r²SCAN+rVV10 predicts that the reaction C4H10N* + H2 → BuNH2 + H* at a full inhibitor layer of butylamine (bound by BuNH2 → C4H10N* + ½ H2; 6.1 per nm²) on clean tungsten (110) surface (cell footprint 1.48 nm²) (remark: this method missed its lab check on layers' densities and losses) has a ΔE_rxn (separated reactants → adsorbed products) of 0.17 eV, a net reaction energy with reactants and products at infinite separation of 0.48 eV and a byproduct desorption energy, E_des of 0.30 eV.

r²SCAN+rVV10 gives the reaction Ru(PhEt)(Et-chd) → Ru(PhEt)* + Et-chd (with further changes of bonds; Ru(PhEt)(Et-chd) = (1-ethyl-1,4-cyclohexadiene)(ethylbenzene)ruthenium) on α-cristobalite SiO2(101) with 4.9 Si-H per nm² (1.63 nm² cell) (remark: this method missed its lab check on barriers; a lower path may exist; from a constrained structure, not a true saddle) a ΔE‡ (from the adsorbed state) of 1.49 eV and an E_TS relative to the separated reactants of 0.86 eV.

optB88-vdW//r²SCAN+rVV10 predicts that the reaction Hf(NMe2)4 → HfC8H24N4(H)* (in which the surface's O-H bond parts, with what it took from the surface in brackets; Hf(NMe2)4 = tetrakis(dimethylamido)hafnium) at a full inhibitor layer of dichlorodimethylsilane (bound by SiMe2Cl2 + H* → SiC2H6Cl* + HCl; 3.3 per nm²), less one molecule per cell, on amorphous HfO2 film surface with an areal OH density of 6.7/nm² (cell footprint 1.19 nm²) (remark: not checked against measurements; a product has no bond to the surface, and might desorb; one patch of a glass that a learned potential made) has a ΔE_rxn (separated reactants → adsorbed products) of -0.86 eV.

RPBE//r²SCAN+rVV10 predicts that the reaction C6H9* + H2 → BuCCH + H* at a full inhibitor layer of 1-hexyne (bound by BuCCH → C6H9* + ½ H2; 6.3 per nm²) on bare Ru(0001) (1.57 nm² cell) (remark: r2SCAN+rVV10 missed its lab check on layers' densities and losses) has a ΔE_rxn (separated reactants → adsorbed products) of 0.12 eV, a net reaction energy with reactants and products at infinite separation of -1.26 eV and a byproduct desorption energy, E_des of -1.38 eV.